Calculated properties

Formula & Method & Remark & Doublet energy relative to the quartet state [kJ mol⁻¹] \\
\hline
gaseous Rh(OH)2F4 & r2SCAN-D4//ωB97X-D3(BJ) & the doublet is spin-contaminated, so the true gap may be twice this & 44.9 \\